CuZnO2, (110) film, about 8 Å thick ({110} on the underlying tetragonal axes), with Pb for the outermost Cu | PBEsol | vacuum work function: 4.5 eV
Hf1 Se1 Te1, isolated sheet | PBEsol | vacuum work function: 4.8 eV
(10-10) C1 N1 Ti2 surface (space group #164), 10.4 Å thick film | PBE | vacuum work function: 3.0 eV
aluminum arsenide (AlAs), thin film exposing the (11-20) face, ~9 Å thick | PBE | vacuum work function: 5.1 eV
(001) fcc copper surface, 21.7 Å thick film | rVV10 | vacuum work function: 4.8 eV; vs experimental value: work function 4.59 eV (fcc, single crystal, (001) face)
S1 Se7 Sn2 Ta2, isolated sheet | PBE (remark: doubtful) | vacuum work function: 5.2 eV
ordered Mg₀.₇₅Cd₀.₂₅, thin film exposing the (111) face, approx. thickness 8 Å, Hg instead of the outermost Cd | revPBE | vacuum work function: 3.2 eV
(001) C3 Hf1 Ta2 surface (space group #71), 9.6 Å thick film | PBEsol | vacuum work function: 4.4 eV